Simulation summary

r²SCAN+rVV10 predicts that ZnAl2 in P4/nmm has an enthalpy of formation of 0.02 eV atom⁻¹.
r2SCAN predicts that the (112̄3) surface plane of rhombohedral Ir₃Si₂ in R3̄c has a vacuum work function of 5.03 eV.
r²SCAN, of the electrons alone, at long wavelengths gives PbGeTe2 in R3m a double refraction of 0.244 and a real part of the refractive index of 5.592.
HSE06 predicts that trigonal MgBe₂Al₂N₄ in P3̄m1 has an enthalpy of formation of -1.21 eV atom⁻¹.
isotropic Eliashberg theory in r²SCAN gives hexagonal Zr₂Mo₂SiC₃ in P6₃/mmc a r2SCAN superconducting transition temperature from isotropic Eliashberg theory of 18.7 K.
PBE0 gives rhombohedral ZnPd₃O₇ in R3̄ an enthalpy of formation of -0.49 eV atom⁻¹.
r2SCAN predicts that Cs4Zn7Ga3Sb13 in R3c (temperature: 300) has a r2SCAN Boltzmann-transport lattice thermal conductivity κ_l along the best-conducting direction at room temperature of 1.25 W m⁻¹ K⁻¹, a κ_L (avg., isotopically pure, 300 K, r2SCAN-BTE) of 1.25 W m⁻¹ K⁻¹, a proportion of heat-carrying phonon scattering due to four-phonon interactions in an r2SCAN BTE calculation at room temperature of 9.5 %, a phonon MFP at 50% of cumulative κ_L at room temperature from the Boltzmann transport equation with r2SCAN of 63.4 nm, a r2SCAN-BTE κ_l ∥ a at room temperature of 1.25 W m⁻¹ K⁻¹ and a lattice thermal conductivity along the b axis at room temperature (BTE, r2SCAN) of 1.25 W m⁻¹ K⁻¹.
HSE06 gives rhombohedral Pb₄Zr₃TiO₁₂ in R3m a clamped-ion dielectric permittivity ε(∞) of 5.25, a min ω_opt(Γ) of 23 1/cm and a maximum zone-center phonon frequency with LO-TO splitting of 784 1/cm.
MPB, on r²SCAN with the gap of HSE06 gives schiavinatoite (NbBO₄) a shortest anomalous-dispersion wavelength λ_min of a waveguide of 557 nm.
r²SCAN+U predicts that triclinic Cu₂AsO₄ in P1̄ has a max. atomic moment of 0.73 μB, a magnetization of 0.00 T and an energy change from FM to the most stable non-FM ordering of -12 meV per magnetic atom.
r2SCAN predicts that hexagonal Sc₃Pt₈In₁₉ in P6₃/mmc (treated as non-magnetic) has an atomic volume of 21.8 Å3/atom.
HSE06, on the structure from r²SCAN gives monoclinic GdB₃O₆ in Cc a clamped-ion dielectric permittivity ε(∞) of 2.43.
HSE06 gives monoclinic BaSrInSbO₆ in P2₁ an atomic volume of 13.8 Å3/atom.
a symmetry test for piezoelectricity gives Al6O3N4 in P63/mmc a highest thin-film figure of merit for energy harvesting (e31,f²/ε) of 0.0 GPa, a hydrostatic piezoelectric coefficient d_h of 0.0 pC/N, a maximum shear piezoelectric coefficient of 0.0 pC/N and a largest squared coupling factor of the thickness-shear mode of 0.0 %.
r2SCAN predicts that tetragonal PbGaSbO₆ in P4₂nm has a G-modulus of 85 GPa and an E of 222 GPa.
strained cells' levels (r²SCAN, without spin-orbit coupling) gives orthorhombic In₄S₃ in Pnma (temperature: 900, bands: hse06, carriers: holes, doping: 19) a DP constant for holes of 3.0 eV.